HfC (space group Fm-3m), ruthenium impurity atoms dissolved, rich limits from the elemental reference phases or the onset of spontaneous vacancy formation, neglecting secondary compound phases | optB86b-vdW on r2SCAN geometries (remark: the same calculation in r2SCAN missed its lab check) | Hf-rich equilibrium activation enthalpy of diffusion via V_C, with its most stable site as the zero of energy 4.11 eV | activation energy for C-vacancy-mediated diffusion at equilibrium under C-rich conditions, referenced to the most stable site 8.36 eV
ZrC (space group Fm-3m), zinc impurity atoms dissolved, rich limits from the elemental reference phases or the onset of spontaneous vacancy formation, neglecting secondary compound phases | optB86b-vdW on r2SCAN geometries (remark: the same calculation in r2SCAN missed its lab check) | Zr-rich equilibrium activation enthalpy of diffusion via V_C, with its most stable site as the zero of energy 3.18 eV | activation energy for C-vacancy-mediated diffusion at equilibrium under C-rich conditions, referenced to the most stable site 4.37 eV